hydroxylated monoclinic HfO2(-111), with 2.3 terminal OH and 2.3 bridging OH per nm², band of the antisymmetric C-H stretch of CH3 bonded to C (2 modes per cell) at the reacting site after the step O-H* + Si(nPr)Cl3 → O-Si(nPr)Cl2* + HCl, 1.3 nm² cell
functional: rev-vdW-DF2
remark: such values missed their lab check in r2SCAN+rVV10; the product may have lower forms
harmonic band position averaged over modes with intensities as weights: 3002 cm^-1

unsupported (111) thin film of fluorite-structured CeO2 (Fm-3m) with 6 cation layers, 1×2 in-plane supercell, bare slab, 2 La replacing Ce plus 1 O vacancy in a 102 Å² cell, dopants in the film's middle layers
functional: PBEsol on r²SCAN+rVV10 geometries
remark: not checked against measurements
solution energy (taking up hexagonal La2O3 and giving off fluorite CeO2): 0.187 eV per La
magnitude of the doping-induced change in the vacuum-level step: 0.11 eV

the reaction CHCHCHCH* → CHCHCH* + CH* on Al-terminated Ni2Al3(10-11)
functional: rev-vdW-DF2
d_TS(C–C) of the breaking bond: 2.07 angstrom
ν‡ (magnitude of the imaginary frequency, fixed slab): 493 cm^-1
q_Bader(ads) at the TS: -3.46 e
ΔZPE‡ (forward): -0.12 eV

one sulfur atom introduced into the amorphous Ti35Si22N43 structure, mean of the supercells, without zero-point correction
functional: r2SCAN
remark: not checked against measurements; the glass itself settled at a saddle, which makes this unsure; for H in metallic glasses such barriers are mostly above the measured ones; a learned potential made the glass
E_a per atom for permeation from triplet S2(g): 1.33 eV

aqueous-phase deprotonation reaction [Pt(C2H3N3)(H2O)3]²⁺ → [Pt(C2H3N3)(OH)(H2O)2]⁺ + H⁺, ligand, in any protonation state: 1,2,4-triazole
functional: DLPNO-CCSD(T)/CBS//B3LYP-D4 plus ωB97M-V/SMD solvation with no outer waters and a literature proton hydration energy
remark: the same calculation in ωB97M-V/SMD missed its lab check; the method's mean absolute error on like measurements is 4.4 log units
pK_a at 25 °C: -1.2

gaseous MgH(OMe), name: hydrido(methoxo)magnesium
functional: binary-encounter-Bethe (BEB) theory on Hartree-Fock orbitals with an ωB97M-V threshold
remark: not checked against measurements
rate coefficient for ionization by electron impact (Maxwell–Boltzmann distribution, k_BT_e = 2 eV): 3.3e-16 m³/s
rate coefficient for ionization by electron impact (Maxwell–Boltzmann distribution, k_BT_e = 3 eV): 2.4e-15 m³/s
rate coefficient for ionization by electron impact (Maxwell–Boltzmann distribution, k_BT_e = 5 eV): 1.4e-14 m³/s
rate coefficient for ionization by electron impact (Maxwell–Boltzmann distribution, k_BT_e = 10 eV): 6.4e-14 m³/s

amorphous InGaZnO4 of low density (4.75 g/cm³), O atom (bonded to 1 In, 1 Ga and 1 Zn; 3.00 Å from the defect) at an O vacancy holding two H (charge 0; as two H on metals; the missing O was bonded to 2 In, 1 Ga and 1 Zn; nearest metals In at 2.0 Å, Ga at 2.3 Å, Zn at 2.6 Å, In at 2.6 Å and Zn at 3.5 Å)
functional: r2SCAN
remark: not checked against measurements; a learned potential made the glass; includes a lasting rearrangement of the glass; with the core hole its sign may differ
initial-state ΔBE(O 1s) vs. the O mean in the defect-free film: 0.10 eV
O 1s BE shift (initial state only, same atom, defective minus pristine): 0.12 eV

α-cristobalite SiO2(101) with 4.9 single silanols per nm², band of the bend of OH bonded to Si (mixed with the Si-O stretch of OH bonded to Si; motion of the slab's own bonds; 2 modes per cell) at the reacting site before the step O-H* + SiMe2(NMe2)2 → O-SiMe(NMe2)2* + CH4, 1.6 nm² cell
functional: r²SCAN+rVV10
contrib. of named motion to band: 62 %

near-interface O vacancy complexed with 2 H atoms at Al2O3/GaN(0001), a-Al2O3/GaN(0001) Ga-face, interface 1, 0.8 Å into the a-Al2O3
functional: TASK
remark: one site in one model; a metastable level in HSE06; the passivant doesn't stay bonded at the defect; a nearby site is lower; a lower state of another sort isn't counted; the same calculation in HSE06 missed its lab check
+4/+3 CTL relative to the GaN VBM: 0.83 eV

one H2O molecule on free-standing monolayer h-BN with a triangular 16-atom hole (ten B and six N) whose 12 rim atoms are replaced by O, physisorbed configuration on the upper face of the relaxed defect, whose top and bottom faces differ
functional: r²SCAN+rVV10
height of its centre of mass above the sheet's mid-plane: 2.03 Å
lateral center-of-mass offset from the defect center: 3.41 angstrom
angle between the line from the molecule's O to the mean of its H and the normal that points away from the sheet: 155 degrees
q_Bader(molecule): -0.01 e
distance between the closest pair of molecule H and sheet O atoms: 2.19 angstrom
max. O–H bond length in the guest molecule: 0.970 angstrom

cuprite (Cu2O), Zn_Cu–Na_Cu complex, ground-state configuration in each charge state
functional: HSE06
remark: not checked against measurements
algebraically smallest eigenvalue of P_ij, the elastic dipole tensor, in the +1 charge state with E_F at the valence-band edge (positive if the crystal expands): 6.2 eV
elastic dipole tensor, middle principal component, q = +1, E_F at VBM, positive if the defect expands the lattice: 7.1 eV
P_max(q = +1, E_F = E_VBM), largest eigenvalue of the elastic dipole tensor (positive = expansion): 9.1 eV

gas-phase silylation Rh(Me-amd)(CO)2 + SiH4 → Rh(SiH3)(CO)2 + HMe-amd, HMe-amd: N,N'-dimethylacetamidine, Me-amd: N,N'-dimethylacetamidinate
functional: PW6B95-D3(BJ)//ωB97X-D3(BJ)
remark: not checked against measurements; DFT didn't confirm the whole path; the saddle lies below the separated products; part of the path wasn't followed, so the barrier may be higher
enthalpy of the singlet transition state relative to the separated reactants at 298 K: 63.1 kJ/mol

gaseous TiCl3Br, name: bromotrichlorotitanium
functional: binary-encounter-Bethe (BEB) theory on G0W0 levels//ωB97X-D3(BJ)
remark: not checked against measurements
electron-impact TICS at 12 eV: 0.166 Å²
electron-impact TICS at 15 eV: 2.46 Å²
electron-impact TICS at 20 eV: 6.93 Å²
electron-impact TICS at 30 eV: 12.5 Å²
electron-impact TICS at 50 eV: 16.6 Å²
electron-impact TICS at 70 eV: 17.3 Å²

the aqueous cleavage of the Si-N bond of SiF3-NHSiH3 (a cluster model of silicon nitride) by H3PO4, 4 further explicit waters, etchant at 1 mol/L, associative path
functional: LC-ωPBE-D3(BJ)/SMD//B3LYP-D4
remark: this method missed its lab check; another path, with a much lower barrier, may be taken instead; ωB97M-V's Si-N barriers are far below those from measured etch rates
Gibbs energy of activation at 25 °C taken as the largest increase from the reactants or any preceding minimum: 50.1 kJ/mol
log10 of the reaction rate per bond in 1/s from the Eyring equation at 25 °C with 1 M etchant: 4.0

ferroelectric o-phase (Pca21) ZrO2 (001) layer between two grounded W-terminated WN (0001) contacts, film: 8 cation layers, single domain, electrodes: NiAs-type WN strained to film, interfaces: abrupt, polarization reference: cubic fluorite
functional: PBEsol in Quantum ESPRESSO on r²SCAN+rVV10 geometries
remark: not checked against measurements; the electrode is strained by up to 6.8%
out-of-plane E-field in the film (negative if depolarizing): 1.2 MV/cm

zinc-blende Si0.5Ge0.5, Ag_Si center, ordered alloy, total magnetic moment 2 μB for q = -1 and 1 μB for q = -2
functional: r²SCAN + one-dimensional multiphonon theory with HSE06 coupling
remark: the spin is unsure; such values missed their lab check badly, and real capture can be far faster
direct non-radiative multiphonon capture cross-section for electrons at 300 K, defect initially in charge state -1: 3.4e-19 cm²